Simulation summary

At the r2SCAN meta-GGA level, the (001) surface plane of ε-dititanium nitride (6.0 Å thick layer) shows a N(E) within ~0.2 eV of E_F of 0.969 states/eV per atom. At the r2SCAN meta-GGA level, YZrZn2 (P4/mmm) shows a N(E) within ~0.2 eV of E_F of 0.736 states/eV per atom and a mean Fermi speed of 2.598 10⁵ m/s. At the vdW-DF-C09 level, the (110) surface plane of V3PtN (C2/m) (10.6 Å thick layer) shows a N(E) within ~0.2 eV of E_F of 0.887 states/eV per atom. According to HSE12, the (100) surface plane of HfNb2Sn (P21/m) (8.5 Å thick layer) has a N(E) within ~0.2 eV of E_F of 0.599 states/eV per atom.